Calculated properties

TaNb2MoC4 (No. 47) by HSE06 -> density of electronic states g(E) within roughly 0.2 eV on either side of the Fermi level 0.337 states/eV per atom